formula; case; functional; result
product complex for the gas-phase silylation reaction Rh(CH₂CHCH₂)₃ + SiH₄ → Rh(CH₂CHCH₂)₂(SiH₃) + CH₃CHCH₂; S = 0; ωB97X-D3(BJ); "Rh-C bond length (bond that breaks during the reaction) 2.20 angstrom; Mayer bond order of the reaction's scissile Rh–C bond 1.11; H-Si bond length (bond that breaks during the reaction) 2.84 angstrom; Mayer bond order of the reaction's scissile H–Si bond 0.00; Rh–Si separation for the bond created by the reaction 2.33 angstrom; Rh-Si Mayer bond order (bond formed by the reaction) 0.82"
gaseous Rh(C5Me5); name: (pentamethylcyclopentadienyl)rhodium; ωB97X-D3(BJ); distance between the central Rh atom and a coordinating C atom 2.237 angstrom